DFT results

HfZn [Pm$\bar{3}$m, no. 221] by r²SCAN -> ΔH$_f$ -0.24 eV atom⁻¹
Co$_{19}$Si$_8$B$_4$ [C2, no. 5] by r²SCAN -> net magnetic moment μ 0.52 μB per atom
Gd$_3$InO$_6$ [Ia$\bar{3}$, no. 206], temperature: 300 by Boltzmann equation in PET-OMat, on a structure that the potential relaxed and DFT didn't (remark: without scattering by spins) -> average κ$_L$ at room temperature (MLIP, BTE) 6.02 W/m·K, lattice thermal conductivity (LTC) along the highest-LTC direction, MLFF-based BTE, 300 K 6.02 W/m·K, phonon thermal conductivity κ$_{ph}$ in the direction where it is lowest, from the Boltzmann equation with an ML potential at room temperature 6.02 W/m·K, lattice thermal conductivity anisotropy ratio κ$_{max}$/κ$_{min}$ at room temperature (BTE, machine-learned potential) 1.00, orientation-averaged phonon thermal conductivity at room temperature excluding phonon-isotope scattering (BTE with MLIP force constants) 6.04 W/m·K, a-axis lattice thermal conductivity at room temperature (BTE, machine-learned potential) 6.02 W/m·K
TiCo$_7$ [Fm$\bar{3}$m, no. 225] by r2SCAN+DMFT at 600 K with a fixed double counting, paramagnetic, with an assumed rate for phonons (remark: with mostly assumed scattering) -> ρ$_{DMFT}$(600 K) 27 micro-ohm cm
InSbTe3 [R3m], (01-18) surface by r²SCAN -> surface energy σ 0.20 J/m2
LaCoNiAs$_2$ [I$\bar{4}$m2, no. 119] by r²SCAN -> B$_0$ 100 GPa
high-pressure clinoenstatite (MgSiO3) [C2/c] by r²SCAN -> B$_0$ 121 GPa [lab value: bulk modulus 104 GPa (clinoenstatite HP-C2/c, high-pressure phase)]
In$_2$SbTe [P4/mmm, no. 123] by r²SCAN -> ΔH$_f$ -0.25 eV atom⁻¹